Computed values

1. Co2 Si1 (P-62m, no. 189), at p = 5 GPa: GGA-PBE magnetic moment per atom 0.5 μB per atom
2. rhodochrosite (MnCO3), (10-10)-plane biaxial strain: -0.5%: GGA-PBE magnetic moment per atom 0.0 μB per atom